DFT results

1. GaF$_3$(01-12) with one added GaF$_3$ unit, reaction Ga(CH3)* + F* + CH4(g) → Ga(CH3)2* + HF(g) at the added Ga atom (originally bonded to 6 F), 2.01 nm² cell: RPBE//r2SCAN+rVV10 (remark: not checked against measurements; a state may be metastable) energy change on ligand uptake 0.70 eV
2. zinc blende GaN with Mg on 25% of the cation sites and Nb on 12.5% of the cation sites, stress-free, one quasi-random Ga30Mg12Nb6N48 cell: HSE06 on r2SCAN+rVV10 geometries (remark: not checked against measurements) highest occupied level relative to that of the wurtzite phase, aligned at the anions 0.00 eV, conduction band minimum relative to that of the wurtzite phase, anion-aligned -0.19 eV